{"compound": "BaRuIrAs2", "space_group": "I-4m2, no. 119", "method": "DFT-HSE06", "remark": "doubtful: it includes the strain energy of another functional's geometry", "ΔE_f [eV per atom]": -0.86}
{"compound": "CsAuS2", "space_group": "P4/mbm", "method": "DFT (LDA)", "remark": "doubtful: it includes the strain energy of another functional's geometry", "ΔE_f [eV per atom]": -0.69}
{"compound": "Tl4SSe", "space_group": "C2/m, no. 12", "method": "DFT-PBEsol", "ΔE_f [eV per atom]": -0.30}
{"compound": "Nb2RhAl3", "space_group": "P63/mmc", "method": "DFT-PBEsol", "ΔE_f [eV per atom]": -0.60}
{"compound": "MgScGa", "space_group": "P63/mmc, no. 194", "method": "DFT-HSE06", "remark": "doubtful: it includes the strain energy of another functional's geometry", "ΔE_f [eV per atom]": -0.48}
{"compound": "V4Al5Ga", "space_group": "P-1", "method": "DFT-PBEsol", "ΔE_f [eV per atom]": -0.22}
{"compound": "HfTaS2Te2", "space_group": "P3m1, no. 156", "method": "DFT-r2SCAN", "remark": "doubtful: it includes the strain energy of another functional's geometry", "ΔE_f [eV per atom]": -1.04}
{"compound": "Fe3RuCoNi2", "space_group": "Amm2, no. 38", "method": "PET-OMat-S (machine-learned potential)", "ΔE_f [eV per atom]": 0.09}
{"compound": "Co2Ni3", "space_group": "C2/m", "method": "DFT-HSE06", "remark": "doubtful: the cell isn't fully relaxed", "ΔE_f [eV per atom]": -0.11}
{"compound": "Cs4H3Br", "space_group": "Pmmm, no. 47", "method": "DFT-r2SCAN", "ΔE_f [eV per atom]": -0.70}
{"compound": "Ga2STe2", "space_group": "Imm2, no. 44", "method": "SG4", "remark": "doubtful: it includes the strain energy of another functional's geometry", "ΔE_f [eV per atom]": -0.34}
{"compound": "In4Al4As5Sb3", "space_group": "Cm, no. 8", "method": "OFR2", "ΔE_f [eV per atom]": -0.31}
{"compound": "HfNbCoSi2", "space_group": "C2/m, no. 12", "method": "MACE-MPA-0 (machine-learned potential)", "ΔE_f [eV per atom]": -0.77}
{"compound": "In2Au4BiSb", "space_group": "Amm2, no. 38", "method": "DFT-PBEsol", "ΔE_f [eV per atom]": -0.13}
{"compound": "TaNi2S3", "space_group": "P21/m, no. 11", "method": "rev-vdW-DF2", "ΔE_f [eV per atom]": -0.75}
{"compound": "Ge3Si2C", "space_group": "P3m1, no. 156", "method": "PET-MAD-S 1.6 (machine-learned potential)", "ΔE_f [eV per atom]": 0.39}
{"compound": "Ca3Ag2F8", "space_group": "P2/m", "method": "DFT-HSE06", "ΔE_f [eV per atom]": -3.09}
{"compound": "NpFe2Si2", "space_group": "I4/mmm, no. 139", "method": "SevenNet-0 (machine-learned potential)", "ΔE_f [eV per atom]": -0.35}
{"compound": "Pb2Sn2S2TeSe", "space_group": "C2/m, no. 12", "method": "PET-OMat-S (machine-learned potential)", "ΔE_f [eV per atom]": -0.44}
{"compound": "Cd2ZnSeTe2", "space_group": "Cmc21, no. 36", "method": "DFT (LDA)", "remark": "doubtful: it includes the strain energy of another functional's geometry", "ΔE_f [eV per atom]": -0.41}
{"compound": "L12 Pt3Ag", "space_group": "Pm-3m, no. 221", "method": "r2SCAN+SOC", "ΔE_f [eV per atom]": 0.03}
{"compound": "Y3Ru2In", "space_group": "P4/mmm", "method": "DFT-r2SCAN", "ΔE_f [eV per atom]": -0.48}
{"compound": "Mo2Ru5", "space_group": "R-3m, no. 166", "method": "DFT (LDA)", "remark": "doubtful: it includes the strain energy of another functional's geometry", "ΔE_f [eV per atom]": 0.16}
{"compound": "Pd6Cu6In2Sn", "space_group": "C2/m, no. 12", "method": "SOGGA", "remark": "doubtful: it includes the strain energy of another functional's geometry", "ΔE_f [eV per atom]": -0.26}
{"compound": "Sr6Co2C6P5N", "space_group": "Pm", "method": "DFT-HSE06", "ΔE_f [eV per atom]": -0.20}
{"compound": "V3Al2C", "space_group": "P4132, no. 213", "method": "MS-PBEl", "ΔE_f [eV per atom]": -0.43}
{"compound": "GaAl2As3", "space_group": "Cmc21", "method": "DFT (LDA)", "remark": "doubtful: it includes the strain energy of another functional's geometry", "ΔE_f [eV per atom]": -0.40}
{"compound": "ScBiS2", "space_group": "C2/c, no. 15", "method": "DFT-PBEsol", "ΔE_f [eV per atom]": -1.29}
{"compound": "KNaTa2O6", "space_group": "P4/mmm", "method": "rSCAN", "remark": "doubtful: it includes the strain energy of another functional's geometry", "ΔE_f [eV per atom]": -2.94}
{"compound": "CaBiTeSeBr", "space_group": "C2/m, no. 12", "method": "DFT-r2SCAN", "ΔE_f [eV per atom]": -1.28}
{"compound": "HgZnSSe", "space_group": "Cm", "method": "N12", "ΔE_f [eV per atom]": -0.38}
{"compound": "Au6CuAgSn6", "space_group": "R3, no. 146", "method": "DFT-PBEsol", "ΔE_f [eV per atom]": -0.09}